formula & symmetry & system & functional & remark & result \\
\hline
tetragonal SrTiO3 & I4/mcm & Mo on Ti's site, charge 0, spin 1, about C4h symmetry, nucleus: Ti with 6 O at 1.93 to 2.00 Å, 3.93 Å from the atom with the most spin, mean of 4 alike & r²SCAN on HSE06 geometries & hardly checked against measurements for such a metal; much of the isotropic part may be the PAW potential's error; some of the distortion may be the host's own; the orbital term is left out, and may be large; in a test radical the isotropic part was over 25% off the all-electron value & ⁴⁷Ti Fermi contact term a$_{iso}$ 0.86 MHz \\
amorphous oxide with a metal composition of In:Ga:Zn = 1:1:2 & - & metal with a share of the trapped electrons at interstitial H (charge -1; with two electrons trapped on metals) & HSE06 ΔSCF on r²SCAN geometries & not checked against measurements; a learned potential made the glass; without the cell's charged background, about 0.2 eV higher per unit of positive charge; some sites may ionize in a larger cell; most sites include a lasting rearrangement of the glass; most sites are probably less stable than at charge +1 & mean Zn 2p core-level binding-energy shift over 11 Zn sites (relative to the Zn mean in the defect-free film) -0.05 eV; minimum Zn 2p core-level binding-energy shift over 11 Zn sites (relative to the Zn mean in the defect-free film) -0.61 eV; Zn 2p core-level binding energy shift relative to the Zn average in the defect-free film (maximum over 11 sites where the atom is Zn) 0.35 eV \\